Calculated properties

Zr3NbBi, (001) film, about 11 Å thick (on the ordered crystal's own axes), with Sb for the outermost Bi
functional: DFT-LDA
density of electronic states g(E) within roughly 0.2 eV on either side of the Fermi level: 1.305 states/eV per atom

N2 V1 Zr2(110) surface [#12], 12.3 Å thick layer
functional: DFT (PBEsol)
density of electronic states g(E) within roughly 0.2 eV on either side of the Fermi level: 0.570 states/eV per atom